Computed values

* Co3Be2Ge (P-3m1): r2SCAN magnetic moment 0.00 μB per atom
* lead metaborate (PbB2O4) (Pbcn): r²SCAN, Reuss's bound at 300 K Reuss bulk modulus at 300 K by r2SCAN 42.2 GPa
* BeMoN2 (R3m): HSE06 calculated least direct gap 1.91 eV
* MnVCl5 (C2/m): r²SCANh volume 24.6 Å³ per atom
* CsSnBr3 (Im-3): r²SCAN+rVV10 volume 38.3 Å³ per atom
* Fe2B3O7(OH) (Fmm2): r²SCAN+U largest atomic moment 3.96 μB, magnetisation 0.00 T, lead of parallel spins over the best other order -41.9 meV per magnetic atom
* LiAgCrF6 (C2/c), element: Cr: r²SCAN+U+V mean U by linear response in r2SCAN 5.78 eV, mean V to the ligands by linear response in r2SCAN 1.41 eV
* inverse spinel nickel manganite (Imma): r²SCAN+U density 5.21 g/cm³, energy above competing phases 17 meV/atom